Mg2Sn3O8 (P63mc) by HSE06 hybrid DFT -> formation energy -1.98 eV per atom
ordered Rb0.8Na0.2TaO3 (Pm, no. 6) by r²SCANh -> formation energy -2.84 eV per atom
Br12Mn5Sr (C2/m, no. 12) by r²SCAN+U+rVV10 -> formation energy -1.43 eV per atom
Nb2Sn (P6_3/mmc, no. 194) by r2SCAN meta-GGA -> formation energy -0.05 eV per atom
Br8CaNa6 (Fm-3m, no. 225) by HSE06 hybrid DFT -> formation energy -1.82 eV per atom
CaO5V2 (Pmmn, no. 59) by r2SCAN meta-GGA -> formation energy -2.92 eV per atom
Ca3Cr2O14Si4 (C2/c, no. 15) by r2SCAN meta-GGA -> formation energy -3.03 eV per atom
GeIO6Rb (P312, no. 149) by r²SCAN+rVV10 -> formation energy -1.21 eV per atom
Fe5SiO8 (R3m) by r²SCAN+U -> formation energy -1.89 eV per atom
La5RuTe4 (I4/m) by HSE06 hybrid DFT -> formation energy -1.52 eV per atom
Na5InS4 (P21/m) by r²SCAN+rVV10 -> formation energy -1.23 eV per atom
AsS2 (C2/m) by r²SCAN+rVV10 -> formation energy -0.08 eV per atom